Simulation summary

According to DFT-PBEsol, Mg8Pt2Ni (C2/m) has a N(E) within ~0.4 eV of EF of 0.389 states/eV per atom.
At the HSE03 level, a film with its surfaces parallel to the (11-20) planes of Sr2BiI (about 10 Å thick (on the ordered crystal's own axes), with Sb for the outermost Bi) shows an electron affinity of 2.53 eV.
According to LAK, the (100) surface of GaAlSb2 (Pmn21) (13.0 Å film) (remark: doubtful: it includes the strain energy of another functional's geometry) has a surface formation energy of 0.55 J m⁻².
According to DFT-HSE06, the (100) face of NaAg2AsO4 (I-42m) (4.9 Å film) has a surface formation energy of 0.56 J m⁻².
According to TM, Ca2CrPO7 (Cm) has a maximum site-projected spin moment of 0.868 μB.
At the MACE-MPA-0 (machine-learned potential) level, Ga-site Ge (Ge_{Ga}) (next to 2 Ca, 8 Ga and 2 Ir) in CaIrGa4 (Pmma) (1 in 16) shows an energy of substitution of 0.35 eV.
At the DFT-PBEsol level, the (0001) face of Fe4CoAl2 (R-3m) (17.3 Å film) shows a N(E) within ~0.2 eV of EF of 0.792 states/eV per atom, an electron spin polarization in an energy window around EF of 10.39 % and a maximum site-projected spin moment of 2.588 μB.
According to PET-MAD-S 1.6+D3(BJ) (machine-learned potential), BiSb3Se4Te2 (Cm) has an average volume per atom of 29.3 Å3/atom.